When interstitial F in Ti7SiN8 in Fm-3m, #225 is calculated with DFT-r2SCAN (remark: with the framework broken), the binding energy of a single interstitial F atom is -0.19 eV.

When Zr2ZnSb3 in P-4m2, #115 is calculated with DFT-r2SCAN, the net magnetization is 0.00 Bohr magnetons per atom.